formula & case & method & calculated bandgap energy [eV] & measured \\
\hline
A15 Cr$_{3}$Ir & external pressure of 10 GPa & MS2 & 0.00 & Cr3Ir (Pm-3n) at ambient pressure: band gap 0 eV (a metal, no gap) \\